First-principles data

intermetallic Co3Fe (Pmmn, No. 59) / SevenNet-l3i5 (machine-learned potential) / polycrystalline shear modulus in the Voigt-Reuss-Hill approximation: 82.79 GPa / Hill-averaged Young's modulus: 214.3 GPa / ν_H: 0.294 / v_L (polycrystal): 5.576 km/s / transverse elastic wave velocity in the polycrystal: 3.010 km/s / Debye characteristic temperature from elastic data: 455.8 K
ordered Sr1.5Ca1.5Zn (Pmm2, No. 25) / DFT (r2SCAN) / density ρ: 2.838 g/cm³ / mean nearest-neighbor separation: 3.409 Å / lattice parameter along the a axis: 5.459 Å / lattice parameter b: 10.96 Å / cell parameter along the c axis: 10.05 Å
BaAg2GeSSe3 (Cm) / MACE-MPA-0 (machine-learned potential) / E_form: -0.7 eV/atom
intermetallic TaPd7 (I4/mmm, No. 139), +3% biaxial strain in the (110) plane / DFT (r2SCAN) / electronic density of states near the Fermi level (within about 0.2 eV): 0.433 states/eV per atom / mean in-plane stress σ_∥ (positive = tensile): 9.249 GPa